Calculated properties

PBEsol predicts that MgYAgAu [I4/mmm] has a bulk elastic modulus of 80 GPa. MACE-MPA-0+D3(BJ) (machine-learned potential) gives In2S2Se [R-3m] a bulk elastic modulus of 49 GPa. MACE-MPA-0+D3(BJ) (machine-learned potential) predicts that double perovskite La2NiTiO6 has a bulk elastic modulus of 174 GPa. PBEsol predicts that Mg2FeTaO6 [R3] (remark: not the ground state) has a bulk elastic modulus of 166 GPa. MACE-MPA-0 (machine-learned potential) gives NiAu4Sn10 [R-3m] a bulk elastic modulus of 70 GPa. MACE-MPA-0 (machine-learned potential) predicts that La2Ru2Al [C2/c] has a bulk elastic modulus of 84 GPa. SevenNet-0 (machine-learned potential) gives MgLaYAg [P4mm] a bulk elastic modulus of 42 GPa. PBEsol predicts that NbVO5 [Pmn21] has a bulk elastic modulus of 127 GPa. MACE-MPA-0 (machine-learned potential) predicts that Ti2Ta2NbRu5 [P4/mmm] has a bulk elastic modulus of 213 GPa. PET-MAD-S 1.6 (machine-learned potential) gives Mg5Rh4Pt [P4/mmm] a bulk elastic modulus of 114 GPa. PET-OMat-S (machine-learned potential) gives Ca2Pd3Ag [R-3m] a bulk elastic modulus of 84 GPa. PET-MAD-S 1.6 (machine-learned potential) gives Sc3ZnS [Cmcm] a bulk elastic modulus of 70 GPa. PBEsol gives In2Ga3N3As2 [Cm] a bulk elastic modulus of 105 GPa. PET-OMat-S (machine-learned potential) gives MoPt2Cu [P4/mmm] a bulk elastic modulus of 208 GPa. MACE-MPA-0 (machine-learned potential) predicts that Al2In2AsSb3 [C2] has a bulk elastic modulus of 48 GPa. SevenNet-0+D3(BJ) (machine-learned potential) predicts that CsRbMgMnF6 [Pmmm] has a bulk elastic modulus of 61 GPa.